Simulation summary

Crystal, Symmetry, Functional, Remark, Largest atom-resolved magnetic moment [Bohr magnetons], Magnetic polarization J [T], Energy by which FM order is favored over the best competing order [meV per magnetic atom]
Mn2F5, "C2221, #20", r²SCAN+U, the magnetic order is undecided, 4.17, 0.00, 0.0